We ran HSE06 ΔSCF on r²SCAN+rVV10 geometries on a surface Hf atom (bonded to 6 O, and to N of the adsorbate; 2.0 Å below the adsorbate-free surface's top heavy atom) beside intact adsorbed SiH2(NMe2)2 on hydroxylated m-HfO₂(1̄11) with terminal and bridging OH coverages of 2.3 and 2.3 nm⁻² (coverage 0.76 per nm²) (remark: its lab check passed, but had no case like this; its calibration, in a metal, may not carry over; a bond of the surface opens; less sure for a transition metal in a compound) and found that its binding energy Eb of the hafnium 4f7/2 level with respect to the vacuum level of the surface without adsorbates (calibrated to one measured line) is 21.72 eV.